With r2SCAN-D4/SMD//B3LYP-D4 with no outer waters and a literature proton hydration energy, we obtain for the aqueous equilibrium [NbO(H2PO4)(OH)2(H2O)2] ⇌ [NbO(HPO4)(OH)2(H2O)]⁻ + H2O + H⁺ (ligand, in any protonation state: phosphate) (remark: the same calculation in ωB97M-V/SMD missed its lab check; the method's mean absolute error on like measurements is 4.0 log units) a pKa at 25 °C of 0.0.